DFT results

Crystal & Symmetry & Functional & Remark & Result \\
\hline
NiB₄O₇ & Ama2, #40 & r2SCAN+U & - & maximum local magnetic moment 1.71 μ_B; μ_0M_s 0.00 T; energy by which FM order is favored over the best competing order -8 meV per magnetic atom \\
Fe₆Al₈Si₃Te₈ & P2/c, #13 & r2SCAN & - & maximum local magnetic moment 2.22 μ_B; μ_0M_s 0.00 T; magnitude of the spin polarization at the Fermi level 0.00 %; energy by which FM order is favored over the best competing order -72 meV per magnetic atom \\
orthorhombic CuNb₂O₆ & - & r2SCAN+U & - & maximum local magnetic moment 0.74 μ_B; μ_0M_s 0.00 T; energy by which FM order is favored over the best competing order -3 meV per magnetic atom \\
LiNi₇O₈ & Fm3̄m, #225 & r2SCAN & the magnetic order is undecided & maximum local magnetic moment 1.59 μ_B; μ_0M_s 0.08 T; magnitude of the spin polarization at the Fermi level 100 %; energy by which FM order is favored over the best competing order -129 meV per magnetic atom \\
Ti₄O₃N & Pm3̄m, #221 & r2SCAN & - & maximum local magnetic moment 0.71 μ_B; μ_0M_s 0.04 T; magnitude of the spin polarization at the Fermi level 1 % \\
CuCdPtTiO₆ & P222₁, #17 & r2SCAN+rVV10 & - & maximum local magnetic moment 0.59 μ_B; μ_0M_s 0.00 T; energy by which FM order is favored over the best competing order -11 meV per magnetic atom \\
ordered Hf₀.₂₅Zr₀.₇₅MnFe₄ & P4̄3m, #215 & r2SCAN & - & maximum local magnetic moment 3.68 μ_B; μ_0M_s 1.69 T; magnitude of the spin polarization at the Fermi level 48 %; energy by which FM order is favored over the best competing order 127 meV per magnetic atom \\
NiInO3 & P63/mmc & r2SCAN & - & maximum local magnetic moment 0.90 μ_B; μ_0M_s 0.00 T; magnitude of the spin polarization at the Fermi level 0.00 %; energy by which FM order is favored over the best competing order -89 meV per magnetic atom \\
Co5Pt & P-62m & r2SCAN & - & maximum local magnetic moment 1.99 μ_B; μ_0M_s 1.60 T; magnitude of the spin polarization at the Fermi level 67 %; energy by which FM order is favored over the best competing order 163 meV per magnetic atom \\
VMnCo₄Ge₂ & P4/mmm, #123 & r2SCAN & - & maximum local magnetic moment 3.47 μ_B; μ_0M_s 1.00 T; magnitude of the spin polarization at the Fermi level 100 %; energy by which FM order is favored over the best competing order 18 meV per magnetic atom \\
NaMo₂O₆ & P4/n, #85 & r2SCAN+U & the magnetic order is undecided & maximum local magnetic moment 0.22 μ_B; μ_0M_s 0.00 T; magnitude of the spin polarization at the Fermi level 0.00 %; energy by which FM order is favored over the best competing order -6 meV per magnetic atom \\
AlWOF₅ & I4/m, #87 & r2SCAN+U & the magnetic order is undecided & maximum local magnetic moment 1.20 μ_B; μ_0M_s 0.22 T; energy by which FM order is favored over the best competing order 0.0 meV per magnetic atom \\